Calculated properties

compound & case & theory & remark & mean phonon thermal conductivity κph at room temperature from the Peierls-Boltzmann equation with a learned interatomic potential [W/(m·K)] & largest principal value of the lattice thermal conductivity tensor at room temperature (machine learning interatomic potential, phonon BTE) [W/(m·K)] & MLIP-BTE phonon thermal conductivity at room temperature, minimised over all directions [W/(m·K)] & lattice thermal conductivity anisotropy ratio κ_max/κ_min at room temperature (BTE, machine-learned potential) & average isotopically pure lattice thermal conductivity at room temperature (BTE, machine-learning potential) [W/(m·K)] & 300 K lattice thermal conductivity (LTC) along a from the Peierls–Boltzmann equation using a machine-learned potential [W/(m·K)] \\
\hline
alpha-MnMoO₄ & temperature: 300 & Boltzmann equation in PET-OMat, on a structure that the potential relaxed and DFT didn't & without scattering by spins & 1.33 & 1.37 & 1.28 & 1.07 & 1.33 & 1.37 \\